Computed values

With DFT-PBEsol, we obtain for Ca2SnSe2S (Imm2) (biaxial ε∥ = +2.25%, (001) plane) a volume of 25.7 Å^3/atom. Calculations on Ti4CuZn (P4/mmm) with DFT-HSE06 yield a density of states within about 0.2 eV of the Fermi energy of 0.473 states/eV per atom, a Hill-averaged shear modulus GH of 74.30 GPa, a Hill-averaged Young's modulus of 186.7 GPa, an elastic modulus C11 of 224.3 GPa, an elastic modulus C12 of 51.63 GPa and an elastic modulus C13 of 108.0 GPa. With vdW-DF3-opt1, we obtain for CaZn3Al4 (P4/mmm) a density of states within about 0.2 eV of the Fermi energy of 0.305 states/eV per atom. Calculations on ilmenite-type ZnSnO3 (R-3) (+3% (0001) biaxial strain, out-of-plane dimension fixed) with DFT-r2SCAN yield a strain energy Es of 27.59 meV/atom and an average of the two in-plane principal stresses (tension taken as positive) of 12.04 GPa. With TASK, we obtain for Cu2TlBSe4 (I-4) a directionally averaged hole effective mass (harmonic mean) of 0.180 m0. With r2SCAN+D3(BJ), we obtain for ordered Zr0.5Ti0.5Te2 (C2/m) a d_min(Ti–first shell) of 2.792 Å and a longest Ti bond length in the first coordination shell of 2.795 Å. Calculations on Co2Ni2GePb (P4mm) with MACE-MPA-0 (machine-learned potential) (remark: without LO-TO splitting) yield a highest optical phonon frequency at Γ of 251 1/cm. Calculations on AlGa3N3As (Cm) (lattice parameters set to AlGa3N3P values) with SevenNet-0 (machine-learned potential) (remark: without LO-TO splitting) yield a highest optical phonon frequency at Γ of 578 1/cm.